Simulation summary

Compound	Case	Functional	Remark	Result
Cl-covered Si(001)-2×1	reaction Si2H6(g) + Cl* → SiH3* + SiH3Cl(g) (exchange with a surface group; the two bonds swap partners) at a surface Si atom, 2.36 nm² cell	ωB97M-V//r2SCAN+rVV10 with a CCSD(T) cluster correction	not checked against measurements	ΔE‡ (from the adsorbed state) 2.51 eV; apparent barrier referenced to separated reactants 2.26 eV; E$_{b}$,rev referenced to the adsorbed products 2.67 eV
a-SiO$_{2}$, surface OH number density = 4.1 per nm²	etch step (*O)SiF3 + HF(g) + H2O(g) → *OH + H2O(g) + SiF4(g) (HF breaking the last Si-O back bond, with H2O as the proton's relay; once the site has reacted with 2 HF), 1.45 nm² cell, Si site starting with 1.57, 1.57 and 1.57 Å bonds to F and one 1.59 Å bond to O	ωB97M-V//r2SCAN+rVV10 with a CCSD(T) cluster correction	r2SCAN+rVV10 missed its lab check on barriers; one patch of a glass that a learned potential made; one site of one small amorphous model; the surface is metastable, as it has a lower form	barrier height measured from the adsorbed state 0.56 eV; energy of the TS referenced to the separated reactants -0.74 eV; backward barrier from an intermediate 0.04 eV; overall activation barrier including product desorption (maximum energy increase from any state to a subsequent one) 1.27 eV
clean (001) surface of silicon with 2×1 periodicity	reaction Si2H6(g) → Si2H5* + H* (dissociative adsorption) at neighbouring atoms of two dimers in one row (bare Ge and bare Ge), A = 2.36 nm² per surface cell	HSE06-D3(BJ)//r2SCAN+rVV10	r2SCAN+rVV10 missed its lab check on barriers; a state with two lone dangling bonds may have a lower, spin-polarized form	ΔE‡ (from the adsorbed state) 0.64 eV; apparent barrier referenced to separated reactants -0.17 eV; barrier for the reverse reaction 1.74 eV; effective energy barrier (largest climb from any state to any later state on the path) 0.64 eV
non-crystalline HfO$_{2}$ with 6.7 surface OH per nm²	reaction O-H* + AlMe2(OiPr) → O-AlMe(OiPr)* + CH4 (first ligand exchange), A = 1.19 nm² per surface cell	RPBE//r2SCAN+rVV10	r2SCAN+rVV10 missed its lab check on barriers; one patch of a glass that a learned potential made	ΔE‡ (from the adsorbed state) 0.99 eV; apparent barrier referenced to separated reactants 0.49 eV; E$_{b}$,rev referenced to the adsorbed products 1.76 eV
β-Si3N4(0001) with 6.0 NH2 and 6.0 NH per nm²	reaction N-Zr(NMe2)3* + NH3 → N-Zr(NH2)(NMe2)2* + HNMe2 (co-reactant's ligand exchange; following N-H* + Zr(NMe2)4 → N-Zr(NMe2)3* + HNMe2; the grafted Zr is bonded to one NH and one NH2 of the surface), 1.50 nm² cell	ωB97M-V//r2SCAN+rVV10 with a CCSD(T) cluster correction	r2SCAN+rVV10 missed its lab check on barriers; the saddle covers only part of the step	ΔE‡ (from the adsorbed state) 1.11 eV; apparent barrier referenced to separated reactants 0.47 eV; E$_{b}$,rev referenced to the adsorbed products 0.88 eV
otherwise H-covered 4H-SiC(000-1) with bilayer steps	reaction Cl* + H* → HCl(g) (recombinative desorption) at two neighbouring atoms of a step's edge (Si-Cl and Si-H), 2.62 nm² cell	HSE06-D3(BJ)//r2SCAN+rVV10	r2SCAN+rVV10 missed its lab check on barriers; a spin crossing wasn't calculated; no saddle was found	energy barrier 4.32 eV
non-crystalline Si$_{2}$N$_{2}$O with functional groups at areal densities of 1.7 nm⁻² (NH$_{2}$), 3.4 nm⁻² (OH) and 3.4 nm⁻² (NH)	etch step (*NH)2(*O)Si(OH) + H2O(g) → (*NH)(*O)Si(OH)2 + *NH2 (H2O breaking the Si-N back bond), 1.18 nm² slab cell, reaction at the Si with starting bonds of 1.62 and 1.66 Å to O and 1.70 and 1.73 Å to N, of which the 1.73 Å one is cleaved	RPBE//r2SCAN+rVV10	r2SCAN+rVV10 missed its lab check on barriers; its edge-sharing tetrahedra may be unusually reactive; one patch of a glass that a learned potential made; one site of one small amorphous model; the surface is metastable, as it has a lower form	barrier height ΔE‡ above the adsorbed pre-reaction complex 1.49 eV; ΔE‡ measured from the separated reactants 1.21 eV; reverse activation barrier 1.33 eV
2×2-reconstructed GaN(0001) with N adatoms and H termination outside the reaction site	reaction SiH3* + H* → SiH4(g) (recombinative desorption) at an adatom and the nearest rest atom (N-SiH3 and Ga-H), A = 1.05 nm² per surface cell	ωB97M-V//r2SCAN+rVV10	r2SCAN+rVV10 missed its lab check on barriers	energy barrier 3.19 eV; E$_{b}$,rev referenced to the adsorbed products 0.02 eV; effective energy barrier including the desorption step (largest climb from any state to any later state) 3.72 eV
clean Cu(111)	reaction WCl5 → WCl4* + Cl* (dissociative adsorption), A = 0.88 nm² per surface cell	RPBE//r2SCAN+rVV10	r2SCAN+rVV10 missed its lab check on barriers	ΔE‡ (from the adsorbed state) 0.21 eV; apparent barrier referenced to separated reactants 0.20 eV; barrier for the reverse reaction 0.24 eV
non-crystalline Al$_{2}$O$_{3}$ with 7.2 surface OH groups per square nanometer	reaction Mo(cht)(CO)3 → Mo(cht)(CO)2* + CO (Mo(cht)(CO)3 = tricarbonyl(cycloheptatriene)molybdenum), A = 1.11 nm² per cell	HSE06-D3(BJ)//r2SCAN+rVV10	r2SCAN+rVV10 missed its lab check on barriers; one patch of a glass that a learned potential made; the slab has a lower form	barrier height measured from the adsorbed state 1.47 eV; transition-state energy referenced to the reactants at infinite separation 0.27 eV